Computed values

## amorphous Si28B6P4O75 (BPSG, 3 B : 2 P : 14 Si), one CO molecule, energetically preferred site in one glass model, centered 3.05 Å from the nearest atom of the unperturbed network, closest approach C–B at 2.91 Å, guest at rest
r²SCAN+rVV10 results
remark: the glass is a bond-switching model
highest harmonic frequency of the guest (host atoms fixed): 2180 cm^-1
2nd highest harmonic normal-mode frequency of the gas species with the glass network fixed: 190 cm^-1
3rd highest harmonic vibrational wavenumber of the guest in the rigid glass: 140 cm^-1
4th highest harmonic vibrational wavenumber of the guest in the rigid glass: 120 cm^-1
5th highest harmonic vibrational wavenumber of the guest in the rigid glass: 70 cm^-1
6th highest harmonic vibrational wavenumber of the guest in the rigid glass: 50 cm^-1

## Si27C18O45H54 model of organosilicate glass (SiCOH) with a methyl-to-silicon ratio of 2:3, one Ar atom, energetically preferred site in one glass model, centered 3.14 Å from the nearest atom of the unperturbed network, closest approach Ar–H at 3.19 Å, guest at rest
r²SCAN+rVV10 results
remark: the glass is a bond-switching model
highest harmonic frequency of the guest (host atoms fixed): 70 cm^-1
2nd highest harmonic normal-mode frequency of the gas species with the glass network fixed: 60 cm^-1
3rd highest harmonic vibrational wavenumber of the guest in the rigid glass: 30 cm^-1

## hydrogen-free silicon oxycarbide glass with 9 atomic percent carbon (simulated as Si42C10O64), one CO2 molecule, at one cell's bottleneck, in a ring of 10 Si, 1 C and 9 O atoms, centred 2.43 Å from the nearest atom of the undisturbed glass, closest contact C to O 2.52 Å, at the transition state
r²SCAN+rVV10 results
remark: the glass is a bond-switching model; for the intact gas, which may also react with the glass
highest harmonic frequency of the guest (host atoms fixed): 2410 cm^-1
2nd highest harmonic normal-mode frequency of the gas species with the glass network fixed: 1350 cm^-1
3rd highest harmonic vibrational wavenumber of the guest in the rigid glass: 640 cm^-1
4th highest harmonic vibrational wavenumber of the guest in the rigid glass: 630 cm^-1
5th highest harmonic vibrational wavenumber of the guest in the rigid glass: 300 cm^-1
6th highest harmonic vibrational wavenumber of the guest in the rigid glass: 160 cm^-1

## amorphous SiOCN with 11 at.% H (Si40O40N18C10H14 model), one HF molecule, energetically preferred site in one glass model, centered 2.15 Å from the nearest atom of the unperturbed network, closest approach H–O at 1.58 Å, guest at rest
r²SCAN+rVV10 results
remark: the glass is a bond-switching model; for the intact gas, which may also react with the glass
highest harmonic frequency of the guest (host atoms fixed): 3320 cm^-1
2nd highest harmonic normal-mode frequency of the gas species with the glass network fixed: 860 cm^-1
3rd highest harmonic vibrational wavenumber of the guest in the rigid glass: 740 cm^-1
4th highest harmonic vibrational wavenumber of the guest in the rigid glass: 220 cm^-1
5th highest harmonic vibrational wavenumber of the guest in the rigid glass: 110 cm^-1
6th highest harmonic vibrational wavenumber of the guest in the rigid glass: 70 cm^-1

## amorphous SiO2 of low density, one Kr atom, at one cell's lowest site, centred 3.35 Å from the nearest atom of the undisturbed glass, closest contact Kr to O 3.38 Å, at rest
r²SCAN+rVV10 results
remark: the glass is a bond-switching model
highest harmonic frequency of the guest (host atoms fixed): 50 cm^-1
2nd highest harmonic normal-mode frequency of the gas species with the glass network fixed: 30 cm^-1
3rd highest harmonic vibrational wavenumber of the guest in the rigid glass: 20 cm^-1

## organosilicate glass (SiCOH) with one methyl group to three Si (modelled as Si30C10O55H30), one Ne atom, at one cell's lowest site, centred 2.94 Å from the nearest atom of the undisturbed glass, closest contact Ne to H 2.95 Å, at rest
r²SCAN+rVV10 results
remark: the glass is a bond-switching model
highest harmonic frequency of the guest (host atoms fixed): 70 cm^-1
2nd highest harmonic normal-mode frequency of the gas species with the glass network fixed: 50 cm^-1
3rd highest harmonic vibrational wavenumber of the guest in the rigid glass: 40 cm^-1

## hydrogenated amorphous silicon, with 10% H (modelled as H12Si108), one CH4 molecule, at one cell's bottleneck, in a ring of 11 Si atoms, centred 0.84 Å from the nearest atom of the undisturbed glass, closest contact H to H 1.86 Å, at the transition state
r²SCAN+rVV10 results
remark: a learned potential made the glass
7th highest harmonic vibrational wavenumber of the guest in the rigid glass: 1310 cm^-1
8th highest harmonic vibrational wavenumber of the guest in the rigid glass: 1290 cm^-1
9th highest harmonic vibrational wavenumber of the guest in the rigid glass: 1260 cm^-1
10th highest harmonic vibrational wavenumber of the guest in the rigid glass: 520 cm^-1
11th highest harmonic vibrational wavenumber of the guest in the rigid glass: 450 cm^-1
12th highest harmonic vibrational wavenumber of the guest in the rigid glass: 360 cm^-1

## amorphous SiO2 (OH/Si = 1/6, modeled as Si36O75H6), one Ar atom, energetically preferred site in one glass model, centered 3.01 Å from the nearest atom of the unperturbed network, closest approach Ar–O at 3.11 Å, guest at rest
r²SCAN+rVV10 results
remark: the glass is a bond-switching model
highest harmonic frequency of the guest (host atoms fixed): 100 cm^-1
2nd highest harmonic normal-mode frequency of the gas species with the glass network fixed: 50 cm^-1
3rd highest harmonic vibrational wavenumber of the guest in the rigid glass: 50 cm^-1

## a-Si4O5N2, one Cl2 molecule, TS at one cell's bottleneck, 6 Si/1 N/5 O ring, center 1.95 Å from nearest undisplaced glass atom, min. contact Cl–O 2.65 Å
r²SCAN+rVV10 results
remark: a learned potential made the glass; for the intact gas, which may also react with the glass
highest harmonic frequency of the guest (host atoms fixed): 500 cm^-1
2nd highest harmonic normal-mode frequency of the gas species with the glass network fixed: 280 cm^-1
3rd highest harmonic vibrational wavenumber of the guest in the rigid glass: 240 cm^-1
4th highest harmonic vibrational wavenumber of the guest in the rigid glass: 230 cm^-1
5th highest harmonic vibrational wavenumber of the guest in the rigid glass: 170 cm^-1

## amorphous SiC:H dielectric whose H atomic fraction is 42% (represented by Si40C44H60), one NH3 molecule, most stable site in a single supercell, center 2.28 Å from the nearest unperturbed host atom, shortest guest–host distance d(H–H) = 1.97 Å, static
r²SCAN+rVV10 results
remark: the glass is a bond-switching model
7th highest harmonic vibrational wavenumber of the guest in the rigid glass: 310 cm^-1
8th highest harmonic vibrational wavenumber of the guest in the rigid glass: 250 cm^-1
9th highest harmonic vibrational wavenumber of the guest in the rigid glass: 220 cm^-1
10th highest harmonic vibrational wavenumber of the guest in the rigid glass: 180 cm^-1
11th highest harmonic vibrational wavenumber of the guest in the rigid glass: 150 cm^-1
12th highest harmonic vibrational wavenumber of the guest in the rigid glass: 130 cm^-1

## methylated silica glass (SiCOH) with equal numbers of methyl groups and Si atoms (simulation cell Si22C22O33H66), one HF molecule, energetically preferred site in one glass model, centered 2.61 Å from the nearest atom of the unperturbed network, closest approach H–O at 1.70 Å, guest at rest
r²SCAN+rVV10 results
remark: the glass is a bond-switching model
highest harmonic frequency of the guest (host atoms fixed): 3510 cm^-1
2nd highest harmonic normal-mode frequency of the gas species with the glass network fixed: 740 cm^-1
3rd highest harmonic vibrational wavenumber of the guest in the rigid glass: 670 cm^-1
4th highest harmonic vibrational wavenumber of the guest in the rigid glass: 170 cm^-1
5th highest harmonic vibrational wavenumber of the guest in the rigid glass: 90 cm^-1
6th highest harmonic vibrational wavenumber of the guest in the rigid glass: 50 cm^-1

## hydrogenated amorphous silicon carbonitride (SiCN:H) with 21% H (modelled as Si46N32C26H28), one CH4 molecule, at one cell's bottleneck, in a ring of 11 Si, 5 C and 6 N atoms, centred 1.82 Å from the nearest atom of the undisturbed glass, closest contact H to H 1.73 Å, at the transition state
r²SCAN+rVV10 results
remark: the glass is a bond-switching model; for the intact gas, which may also react with the glass
highest harmonic frequency of the guest (host atoms fixed): 3210 cm^-1
2nd highest harmonic normal-mode frequency of the gas species with the glass network fixed: 3180 cm^-1
3rd highest harmonic vibrational wavenumber of the guest in the rigid glass: 3120 cm^-1
4th highest harmonic vibrational wavenumber of the guest in the rigid glass: 3010 cm^-1
5th highest harmonic vibrational wavenumber of the guest in the rigid glass: 1560 cm^-1
6th highest harmonic vibrational wavenumber of the guest in the rigid glass: 1540 cm^-1